First-principles data

compound & symmetry & case & theory & remark & result \\
\hline
Ta4Se3S3 & Pm & - & WC & - & density of states within about 0.4 eV of the Fermi energy 0.418 states/eV per atom \\
Ti$_{2}$Ru$_{3}$Al & P4/mmm & (101) face, 8.6 Å film & GGA-PBEsol & - & density of states within about 0.2 eV of the Fermi energy 0.500 states/eV per atom \\
Ti$_{2}$MoAu & P4/mmm & - & GGA-PBEsol & - & density of states within about 0.2 eV of the Fermi energy 0.810 states/eV per atom; average v$_{F}$ 3.524 10⁵ m/s; G$_{Hill}$ 48.01 GPa; Young's modulus (Voigt–Reuss–Hill average) 131.9 GPa; elastic tensor component C$_{11}$ 266.7 GPa; elastic tensor component C$_{12}$ 140.4 GPa \\
Mn$_{2}$TiS$_{4}$ & C2/m & (010) face, 6.6 Å film & GGA-PBEsol & - & WF 5.01 eV \\
Zn$_{2}$Pt$_{16}$Si$_{9}$ & Cm & middle pair & GGA-PBEsol & - & cell parameter a 9.501 angstrom; cell parameter along the b axis 11.52 angstrom; unit-cell parameter c 7.353 angstrom; minimum distance between the two zinc atoms 3.548 angstrom \\
CaAg2Zn2 & I4/mmm & neutral Zn vacancy, 25-atom cell & GGA-PBEsol & - & density of states within about 0.4 eV of the Fermi energy 0.453 states/eV per atom \\
Ga$_{8}$P$_{2}$As$_{4}$BiSb & I-42m & - & LDA & doubtful: it includes the strain energy of another functional's geometry & mixing energy relative to Ga$_{4}$PAs$_{2}$Sb and Ga$_{4}$PAs$_{2}$Bi in the P-4m2 structure 0.590 meV per atom \\
Mg$_{3}$ZrPt$_{2}$ & Pmc2$_{1}$ & point defect C$_\text{i}$[0], 24-atom cell & HSE & - & density of states within about 0.4 eV of the Fermi energy 0.337 states/eV per atom \\